Simulation summary

| formula | space group | case | functional | remark | result |
|---|---|---|---|---|---|
| bulk solid Ga(iPr-guan)3 | - | molecular crystal, P-1 symmetry, primitive-cell Z = 2, hypothetical structure with the In analogue as template | r2SCAN-D4//rev-vdW-DF2 | the same calculation in rev-vdW-DF2 missed its lab check on differences between like compounds; melting and decomposition are ignored; this method overstates metal-organics' vapor pressures, on average over tenfold | log10 vapour pressure (Pa) at 25 °C -5.0; log10 vapour pressure (Pa) at 175 °C 2.5; log10 vapour pressure (Pa) at 225 °C 4.0; log10 vapour pressure (Pa) at 275 °C 5.2; T_sub at a vapor pressure of 1 Torr 437 K |
| monolayer HfSSe on monolayer HfS2, Se-Hf-S from the bottom, in the stacking halfway between AbC AcB and AbC BaC | - | stacking order: bottom → top, anions: uppercase, in-plane lattices: strained to match | HSE06-D3(BJ) on r2SCAN+rVV10 geometries | not checked against measurements; sensitive to the layer spacing, which this method didn't relax | E_tot − E_tot(AbC AcB stacking) 20.54 meV per unit cell |
| thermal ALD of IrAl on Al/Ir-terminated IrAl(110) from Ir(acac)3, then AlCl3, then H2 | - | doses: 10 Pa for 2 s then 100 Pa for 10 s then 100 Pa for 10 s, with 5 s purges, acac: acetylacetonate | a mean-field microkinetic model on optB88-vdW//rev-vdW-DF2 (worse than guessing on published processes) | this model missed its lab check; the model has no sink for the precursor's carbon, so any that stays limits growth; no growth of IrAl, with solid Al2O3 favoured; that may be false, as this functional puts deposition too far uphill | net GPC (Al, 200 °C) 0.0090 atoms/nm²; net GPC (Ir, 200 °C) 0.0086 atoms/nm² |
| bare Si(100) p(2×2) surface with tilted dimers | - | F atom (bonded to Si of the surface; one of 3 alike) of reacted ClF3 (split into Cl (on Si) and 3 × F (on Si)), coverage 0.85 × 10¹⁴ cm⁻² | r2SCAN ΔSCF on r2SCAN+rVV10 geometries | not checked against measurements; other products may be lower | F 1s core-level shift vs. the mean of the 3 F atoms bonded to Cl in gas-phase ClF3 -2.64 eV; initial-state term of the F 1s core-level binding-energy shift relative to F with an Cl neighbour in gaseous ClF3, averaged over 3 such atoms -1.19 eV; final-state (screening) contribution to the F 1s binding-energy shift relative to F bonded to Cl in gaseous ClF3, averaged over 3 such atoms -1.45 eV |
| β-Ga2O3 | C2/m | Mg on Ga's site next to Sn on Ga's site, charge +1, spin 1/2, on the Ga site with 6 O at a mean 2.00 Å and the Ga site with 6 O at a mean 2.00 Å, about C1 symmetry, nucleus: Mg with 6 O at 1.98 to 2.12 Å, part of the defect, 2.12 Å from the atom with the most spin | HSE06 | the isotropic part lacks core polarization | ²⁵Mg Fermi contact term a_iso 2.08 MHz; ²⁵Mg axial hyperfine parameter b (A∥ = a + 2b) -0.29 MHz |
| a shorted capacitor of polar (Pca21) Hf0.5Zr0.5O2 (001) between Ti-ended TiC(111) electrodes | - | 8 cation planes thick, ordered alloy, rock-salt TiC strained to fit the film, abrupt single-domain model, polarization counted from cubic fluorite | spin-polarized r2SCAN+rVV10 on geometries relaxed without spin | the same calculation in HSE06 missed its lab check; the film became distorted at an interface | n-type Schottky barrier with polarisation pointing away from the interface 0.81 eV; n-type Schottky barrier with polarisation pointing towards the interface 0.36 eV |
| 3C-SiC | F-43m, No. 216 | native Si interstitial, total magnetic moment 1 μB for q = +1 and 0 μB for q = 0 | HSE06 | one charge is never the lowest (negative U); from an extrapolated curve; such barriers missed their lab check, and real ones can be far lower | classical barrier for hole capture at charge state 0 (configuration-coordinate diagram) 1.51 eV |
| non-crystalline InGaZnO4 carrying 6.9 OH per nm² of surface | - | N atom (bonded to 2 C and Hf, and to Ga of the surface) of intact adsorbed Hf(NEtMe)4, coverage 0.43 × 10¹⁴ cm⁻² | r2SCAN ΔSCF on r2SCAN+rVV10 geometries | its lab check passed, but had no case like this; one small patch, and a learned potential made the glass; the surface is metastable, as it has a lower form; at best metastable, as a reacted form is lower | N 1s binding energy (referenced to the vacuum level of the adsorbate-free surface, calibrated to one measured line) 403.28 eV |